Computed values

When the (11-1) surface of CuSn2Sb3 [Cc] is calculated with r²SCAN+rVV10, the surface energy γ is 0.62 J m⁻².
We ran HSE on rhombohedral AlTbH6 [R-3m] (remark: 4f levels left out) and found that its calculated minimum vertical gap between the valence and conduction bands is 3.79 eV.
When Ag2BeSiS4 [I-4] is calculated with r²SCANh (remark: without LO-TO splitting), the top zone-centre optical mode is 529 cm⁻¹.
We ran HSE on rhombohedral ZnMgTeSe [R3m] and found that its formation energy is -0.99 eV/atom.
When tetragonal InZr3 [P4/mmm] is calculated with Meep, on r²SCAN+rVV10, the polarization contrast ratio of the wire grid at a wavelength of 193 nm is 13.4 dB and the transmittance of the wire-grid polarizer at 193 nm is 29 %.
We ran r²SCAN+D4 on rhombohedral Ga2HgSe2 [R-3m] and found that its formation energy is -0.51 eV/atom.
When pyrochlore V2Lu2O7 [Fd-3m] is calculated with r²SCAN+U (remark: without LO-TO splitting), the top zone-centre optical mode is 766 cm⁻¹.
We ran r²SCAN on orthorhombic SrLiAs [Pnma] and found that its density ρ is 4.04 g/cc, its energy above the convex hull of competing phases is -62 meV/atom and its cohesive energy of the solid is 3.29 eV/atom.
When orthorhombic PdSeS [P2_12_12_1] is calculated with perturbation theory (r²SCAN), the high-frequency dielectric constant ε_∞ used in the AMSET calculation is 13.2.
We ran r²SCAN on triclinic Ag10Si4O13 [P-1] and found that its formation energy is -1.41 eV/atom.
When orthorhombic Sn2CaBa [Cmcm] is calculated with r²SCAN, the net magnetic moment μ is 0.00 μB per atom.
When orthorhombic InCuSeS [I2_12_12_1] is calculated with r²SCAN, the r2SCAN Boltzmann-transport lattice thermal conductivity κ_l along the best-conducting direction at room temperature is 6.37 W/(m·K).